Simulation summary

r²SCAN gives Mg4ZnS5 (R3m) (+1.5% uniaxial strain along [11-20], other dimensions held) a conduction-band effective mass of 0.27 m₀.
optB88-vdW predicts that monoclinic InPS (C2/m) has a conduction-band effective mass of 0.23 m₀.
HSE06 gives AlTiO3 (R-3) ((0001) biaxial strain, ε = +1.5%) a net spin moment of 0.20 μB per atom.
optB88-vdW predicts that C16H22N2O4S (P1) has a harmonic average of the effective mass of holes over crystal directions of 2.310 m₀.
PET-OMAD-S (machine-learned potential) predicts that rhombohedral Ta<sub>4</sub>WSe<sub>10</sub> (R3m) (remark: doubtful: it includes the strain energy of another functional's geometry) has a formation energy per atom of -0.78 eV per atom.
r²SCAN predicts that rhombohedral Ti<sub>4</sub>C<sub>3</sub>O (R-3m) has a lattice constant a of 3.063 Å, a cell length c of 29.87 Å, a crystallographic density D<sub>x</sub> of 4.997 g/cm^3 and a ⟨d<sub>NN</sub>⟩ of 2.112 Å.
MEAM (force field) gives tetragonal PtNi<sub>4</sub> (I4/m) (+1.6% biaxial strain in the (001) plane) a mean atomic volume of 11.9 Å^3/atom.
r²SCAN+rVV10 gives orthorhombic CaPb<sub>2</sub>Hf<sub>3</sub>O<sub>9</sub> (Cmmm) (at 4.5 GPa) a calculated band gap of 3.49 eV.